SnGe4Si (space group P3m1), -2.25% biaxial strain in the (11-20) plane by MACE-MPA-0 (machine-learned potential) => energy relative to the unstrained cell 9.853 meV/atom, mean in-plane stress, positive in tension -2.908 GPa
Ga3AlO6 (space group Cm, monoclinic), uniaxial strain ∥ [010]: +1.6% by GFN1-xTB (tight binding) => energy relative to the unstrained cell 1.482 meV/atom, uniaxial stress, positive in tension 2.651 GPa
HgMgSeTe (space group R3m, rhombohedral), under +6.75% shear between [11-20] and [0001] by LDA => energy relative to the unstrained cell 4.145 meV/atom, shear stress 0.664 GPa
NaCl-type BaS, uniaxial strain ∥ [110]: -1% by PET-OMAD-S (machine-learned potential) => energy relative to the unstrained cell 0.507 meV/atom, uniaxial stress, positive in tension -0.501 GPa
AgInSe2 (space group R-3m, rhombohedral), +2.4% axial strain along [1-100] at fixed cross-section by PET-OMat-S (machine-learned potential) => energy relative to the unstrained cell 3.820 meV/atom, uniaxial stress, positive in tension 2.169 GPa
LiMg2Pt (space group Fm-3m, cubic), +0.5% equibiaxial strain in (001) by PET-OMAD-S (machine-learned potential) => energy relative to the unstrained cell 0.200 meV/atom, mean in-plane stress, positive in tension 0.402 GPa
GaAlO3 (space group Cm, monoclinic), -1% equibiaxial strain in (100) by SevenNet-l3i5 (machine-learned potential) => energy relative to the unstrained cell 1.704 meV/atom, mean in-plane stress, positive in tension -2.671 GPa
Ba2CaMoO6 (space group Fm-3m, cubic), -1.5% equibiaxial strain in (001) by PET-OMat-S (machine-learned potential) => energy relative to the unstrained cell 5.216 meV/atom, mean in-plane stress, positive in tension -3.796 GPa
WMo4 (space group Fmmm, orthorhombic), under +1.8% shear between [001] and [010] by PET-OMAD-S (machine-learned potential) => energy relative to the unstrained cell 1.877 meV/atom, shear stress 2.176 GPa
Al2PSb (space group P-4m2, tetragonal), uniaxial strain ∥ [100]: -2.4% by PET-OMat-S (machine-learned potential) => energy relative to the unstrained cell 4.239 meV/atom, uniaxial stress, positive in tension -2.311 GPa
BiCoO3 (space group R3c, rhombohedral), -1% equibiaxial strain in (0001) by LDA => energy relative to the unstrained cell 2.434 meV/atom, mean in-plane stress, positive in tension -3.573 GPa
ZnSiN2 (space group R-3m, rhombohedral), under +5.4% shear between [0001] and [11-20] by SevenNet-0 (machine-learned potential) => energy relative to the unstrained cell -0.628 meV/atom, shear stress -0.167 GPa
cubic BaZrO3 (space group Pm-3m, cubic), uniaxial strain ∥ [110]: -0.8% by rigid-ion Morse (force field) => energy relative to the unstrained cell 0.709 meV/atom, uniaxial stress, positive in tension -1.923 GPa
GaAl2N3 (space group P3m1, trigonal), +1% equibiaxial strain in (0001) by PET-MAD-S 1.6 (machine-learned potential) => energy relative to the unstrained cell 2.872 meV/atom, mean in-plane stress, positive in tension 4.216 GPa
SrC2N2S2 (space group C2/c), -2% biaxial strain in the (001) plane by PET-OMAD-S (machine-learned potential) => energy relative to the unstrained cell 3.058 meV/atom, mean in-plane stress, positive in tension -1.228 GPa
Cd2STe (space group P3m1, trigonal), (0001) in-plane biaxial strain of +3%, no out-of-plane cell relaxation by r2SCAN => energy relative to the unstrained cell 16.94 meV/atom, mean in-plane stress, positive in tension 2.806 GPa
Ge5Si3 (space group Cm, monoclinic), +2% equibiaxial strain in (001) by PET-MAD-S 1.6 (machine-learned potential) => energy relative to the unstrained cell 8.041 meV/atom, mean in-plane stress, positive in tension 2.828 GPa
YCd4PO4 (space group P4/mmm, tetragonal), +0.8% equibiaxial strain in (001) by r2SCAN => energy relative to the unstrained cell 1.497 meV/atom, mean in-plane stress, positive in tension 1.793 GPa
BiGe2SbS5, 2D form, in-plane strain: +2.25%, biaxial by PBE => energy relative to the unstrained cell 7.681 meV/atom, mean in-plane stress, positive in tension 3.529 N/m
In4P2AsSb (space group P-4m2, tetragonal), +1.5% equibiaxial strain in (001) by PBEsol => energy relative to the unstrained cell 2.856 meV/atom, mean in-plane stress, positive in tension 1.074 GPa
cubic CsPbF3 (space group Pm-3m, cubic), uniaxial strain ∥ [111]: +0.5% by LDA => energy relative to the unstrained cell 0.076 meV/atom, uniaxial stress, positive in tension 0.137 GPa
cubic CsHgCl3, +1.5% axial strain along [110] at fixed cross-section by PBE => energy relative to the unstrained cell 0.821 meV/atom, uniaxial stress, positive in tension 0.571 GPa
rock-salt CsF, +3% equibiaxial strain in (001) by PET-MAD-S 1.6 (machine-learned potential) => energy relative to the unstrained cell 7.500 meV/atom, mean in-plane stress, positive in tension 1.343 GPa
WMoS2Se2 (space group P-3m1, trigonal), uniaxial strain ∥ [1-100]: +0.5% by PET-MAD-S 1.6+D3(BJ) (machine-learned potential) => energy relative to the unstrained cell 0.313 meV/atom, uniaxial stress, positive in tension 1.008 GPa
GeScSb3S7 (space group P3m1, trigonal), uniaxial strain ∥ [0001]: -3% by rVV10 => energy relative to the unstrained cell 3.301 meV/atom, uniaxial stress, positive in tension -1.493 GPa
CuCrHfSe4 (space group P2/m), +1% uniaxial strain along [001] by PET-OMat-S (machine-learned potential) => energy relative to the unstrained cell 0.334 meV/atom, uniaxial stress, positive in tension 0.549 GPa
Mg3ZnO4 (space group Pmm2, orthorhombic), -1.5% equibiaxial strain in (010) by PET-OMat-S (machine-learned potential) => energy relative to the unstrained cell 4.033 meV/atom, mean in-plane stress, positive in tension -3.866 GPa
InGa3Se4 (space group P3m1, trigonal), uniaxial strain ∥ [11-20]: +0.75% by PBE+D3(BJ) => energy relative to the unstrained cell 0.299 meV/atom, uniaxial stress, positive in tension 0.551 GPa
SiGe (space group P3m1), +1.6% biaxial strain in the (0001) plane by PBEsol => energy relative to the unstrained cell 6.517 meV/atom, mean in-plane stress, positive in tension 2.990 GPa
C49-TiSi2, uniaxial strain ∥ [010]: +2% by MACE-MPA-0 (machine-learned potential) => energy relative to the unstrained cell 3.356 meV/atom, uniaxial stress, positive in tension 3.704 GPa
Sb3AsSe3 (space group R3m, rhombohedral), uniaxial strain ∥ [1-100]: +1.2% by r2SCAN+rVV10 => energy relative to the unstrained cell 0.268 meV/atom, uniaxial stress, positive in tension 0.248 GPa
8H-ZnS, (0001) in-plane biaxial strain of +2%, no out-of-plane cell relaxation by SevenNet-l3i5 (machine-learned potential) => energy relative to the unstrained cell 8.032 meV/atom, mean in-plane stress, positive in tension 3.038 GPa